DFT-r2SCAN gives a neutral Nᵢ center in tetragonal Ti₂Pt [I4/mmm, No. 139] (27-atom host supercell) a near-Fermi-level density of states (DOS, window half-width ≈ 0.4 eV) of 0.698 states/eV per atom.

DFT-HSE06 predicts that a neutral Al_Hf center (site 1 of 2) in hexagonal Hf₄AlC₂Te [P6̄m2, No. 187] (32-atom host supercell) has a near-Fermi-level density of states (DOS, window half-width ≈ 0.4 eV) of 0.229 states/eV per atom.

HSE12s predicts that a substitutional vanadium impurity at the Cr site in cubic Cr₂Rh [Fd3̄m, No. 227] (site fraction 1/16) has a near-Fermi-level density of states (DOS, window half-width ≈ 0.4 eV) of 0.382 states/eV per atom.

GFN1-xTB (tight binding) gives a 2D sheet of NbMo₄SSe₉ a near-Fermi-level density of states (DOS, window half-width ≈ 0.4 eV) of 0.686 states/eV per atom.

DFT-r2SCAN gives a Lu_Sc center in tetragonal Sc₂MnPd₉ [P4/mmm, No. 123] (site fraction 1/4) a near-Fermi-level density of states (DOS, window half-width ≈ 0.4 eV) of 0.701 states/eV per atom, a spin polarization ratio near the Fermi energy of -2.67 %, a cell spin magnetic moment of 9.267 μB and a largest atomic spin magnetic moment of 4.219 μB.

r2SCAN+D3(BJ)-ATM gives a neutral O interstitial in Sn3Si4C3 [P1] (30-atom cell) a near-Fermi-level density of states (DOS, window half-width ≈ 0.4 eV) of 0.146 states/eV per atom.

AM05 predicts that a neutral O interstitial in BaPtN [P42/mmc] (24-atom cell) has a near-Fermi-level density of states (DOS, window half-width ≈ 0.4 eV) of 0.335 states/eV per atom.

DFT-r2SCAN gives a Ga_Si center (5-fold site) in tetragonal Y₂NbIr₄Si₃ [P4̄m2, No. 115] (site fraction 1/12) a near-Fermi-level density of states (DOS, window half-width ≈ 0.4 eV) of 0.544 states/eV per atom.

DFT-PBEsol predicts that Ta6AlGe [Pm-3] has a near-Fermi-level density of states (DOS, window half-width ≈ 0.4 eV) of 1.054 states/eV per atom.

DFT-HSE06 predicts that an Au_Ni center in cubic HfPtNi₄ [F4̄3m, No. 216] (site fraction 1/16) has a near-Fermi-level density of states (DOS, window half-width ≈ 0.4 eV) of 0.549 states/eV per atom.

v2-sregTM gives monoclinic Pt₃SSe₂Te₃ [Cm, No. 8] a near-Fermi-level density of states (DOS, window half-width ≈ 0.4 eV) of 0.302 states/eV per atom.

r2SCAN+SOC gives monoclinic Sc₆GeSe₂S₃ [C2/m, No. 12] a near-Fermi-level density of states (DOS, window half-width ≈ 0.4 eV) of 0.447 states/eV per atom.

r2SCAN+SOC predicts that S substituting for N in Sc4Ge2N [I4/mmm] (1 in 5) has a near-Fermi-level density of states (DOS, window half-width ≈ 0.4 eV) of 0.637 states/eV per atom.

WC predicts that tetragonal VTaO₄ [I4̄m2, No. 119] has a near-Fermi-level density of states (DOS, window half-width ≈ 0.4 eV) of 0.464 states/eV per atom, a spin polarization ratio near the Fermi energy of 92.41 % and a largest atomic spin magnetic moment of 1.798 μB.

r2SCAN+SOC predicts that cubic Ta₄AlS₈ [F4̄3m, No. 216] has a near-Fermi-level density of states (DOS, window half-width ≈ 0.4 eV) of 0.394 states/eV per atom.

DFT-r2SCAN predicts that a neutral In_Y center (next to 6 In, 3 Pd and 5 Rh) in trigonal Y₂Rh₃PdIn₂ [P3m1, No. 156] (32-atom host supercell) has a near-Fermi-level density of states (DOS, window half-width ≈ 0.4 eV) of 0.561 states/eV per atom.

DFT-PBEsol predicts that monoclinic Au₄In [C2/m, No. 12] has a near-Fermi-level density of states (DOS, window half-width ≈ 0.4 eV) of 0.295 states/eV per atom.

DFT-r2SCAN gives orthorhombic Ta₂Nb₃Au [Cmmm, No. 65] a near-Fermi-level density of states (DOS, window half-width ≈ 0.4 eV) of 0.944 states/eV per atom and a mixing energy relative to Nb₅Au and Ta₅Au in the Cmmm structure of 13.23 meV/atom.

DFT-HSE06 predicts that a Zn_Co center in cubic TaIrCo₄ [F4̄3m, No. 216] (site fraction 1/16) (remark: doubtful: the cells may be in different spin or electronic states, so their differences needn't come from the stated change) has a near-Fermi-level density of states (DOS, window half-width ≈ 0.4 eV) of 0.316 states/eV per atom and a spin polarization ratio near the Fermi energy of -57.55 %.

SCAN+rVV10 gives orthorhombic La₃In₂ [Immm, No. 71] a near-Fermi-level density of states (DOS, window half-width ≈ 0.4 eV) of 0.792 states/eV per atom.

DFT-r2SCAN predicts that a neutral Oᵢ center in rhombohedral BaTi₄S₈ [R3̄m, No. 166] (26-atom host supercell) has a near-Fermi-level density of states (DOS, window half-width ≈ 0.4 eV) of 0.481 states/eV per atom.

vdW-DF3-opt2 predicts that an Al_Ga center (12-fold site) in tetragonal AgGa₆ [P4/mmm, No. 123] (site fraction 1/24) has a near-Fermi-level density of states (DOS, window half-width ≈ 0.4 eV) of 0.370 states/eV per atom.

DFT-PBEsol predicts that monoclinic Nb₂TaV₂Al [C2/m, No. 12] has a near-Fermi-level density of states (DOS, window half-width ≈ 0.4 eV) of 1.013 states/eV per atom and a mixing energy relative to Nb₂V₃Al and Nb₂Ta₃Al in the R3̄m structure of -3.099 meV/atom.

DFT-r2SCAN predicts that a Ta_Y center in trigonal Y₂Pd₆P₃ [P31m, No. 157] (site fraction 1/6) has a near-Fermi-level density of states (DOS, window half-width ≈ 0.4 eV) of 0.437 states/eV per atom.